Cs2LiYI6 (Fm-3m, no. 225), +2% [110] uniaxial strain, lateral dimensions fixed | hybrid DFT (HSE06) | electron band mass: 0.96 m0
AgAuCaO2 (C2/c, no. 15) | WC | electron band mass: 0.94 m0